Calculated properties

Calculations on Ce4CuPt3In2 (Amm2) with PBEsol yield a Debye temperature from elastic constants of 222.8 K.
With r²SCAN, we obtain for FePS (P21/c) a Debye temperature from elastic constants of 759.2 K.